When Ge2BiGa3Se8 (space group C222, no. 21) (same cell size and shape as Ge2BiSb3Se8) is calculated with DFT-PBE, the avg. NN distance rNN is 2.676 Å and the average of the 6 shortest interatomic distances from the Ga site is 2.776 Å.
We ran DFT-PBEsol on Na2ZnBr4 (space group Pnma, no. 62) (-0.8% (001) biaxial strain) and found that its distance from sodium to the furthest atom in its first coordination sphere is 2.990 Å and its out-of-plane strain normal to (001) is 0.601 %.
We ran revPBE on HfZrNb4N6 (space group C2/m, no. 12) and found that its DOS within ~0.4 eV of EF is 0.346 states/eV per atom.
We ran DFT-PBE on GaScO3 (space group R-3c, no. 167) and found that its harmonic average of the effective mass of holes over crystal directions is 0.950 m_e, its Hill-averaged shear modulus GH is 68.36 GPa, its VRH Young's modulus is 176.9 GPa, its elastic constant C11 is 291.1 GPa and its elastic constant C12 is 139.9 GPa.
We ran DFT (LDA) on Mo2Se3Te (space group P3m1, no. 156) (ε_[0001] = -1.5%, uniaxial) and found that its strain energy is 1.019 meV per atom and its stress along the uniaxial loading direction (positive for tension) is -1.107 GPa.
When InAlAsSb (space group Pmm2, no. 25) is calculated with DFT-PBEsol (remark: without LO-TO splitting), the maximum zone-center phonon frequency (no LO-TO splitting) is 323 cm⁻¹.
We ran PET-OMat-S (machine-learned potential) on Nb2RhGa (space group Pmmm, no. 47) and found that its volume per atom is 16 Å3/atom.
When Li2CdZnP2 (space group R3m) is calculated with rSCAN, the computed direct band gap is 1.494 eV.
We ran PW91 on MgH2TeO5 (space group C2/c, no. 15) (remark: doubtful: it includes the strain energy of another functional's geometry) and found that its formation enthalpy is -1.4 eV per atom.
When YSc4Al2N7 (space group I4mm) (-0.8% biaxial strain in the (100) plane) is calculated with SevenNet-l3i5 (machine-learned potential), the volume per atom is 11 Å3/atom.
We ran DFT-PBEsol on BiP3Se2Te4 (space group Imm2, no. 44) and found that its formation enthalpy is 0.1 eV per atom.
When TaNbO5 (space group Pm, no. 6) (+3% (001) biaxial strain) is calculated with HSE06@PBE, the computed direct band gap is 3.773 eV.